First-principles data

Compound & System & Method & Remark & In 1s binding energy shift in the initial-state approximation, relative to the In mean in the pristine film [eV] & Initial-state chemical shift of the In 1s XPS binding energy from the same atom's defect-free value [eV] \\
\hline
amorphous oxide with a metal composition of In:Ga:Zn = 2:2:1 & In atom (bonded to 6 O; 3.12 Å from the defect) at interstitial H (charge -1; as H on metal; nearest metals In at 1.9 Å, In at 2.0 Å, In at 2.8 Å, In at 3.1 Å and In at 3.4 Å) & r2SCAN & not checked against measurements; a learned potential made the glass; usually not the lowest form at this charge; without the cell's charged background, about 0.2 eV higher per unit of positive charge; with the core hole its sign may differ & -0.12 & 0.06 \\